V at the Σ5 (210)[001] symmetric tilt grain boundary in bcc Mo, substituting on the most compressed Mo site, one solute atom per 0.89 nm² by DFT-r2SCAN (remark: this method missed its lab check) => segregation energy from a substitutional site in bulk Mo (negative if bound) 0.00 eV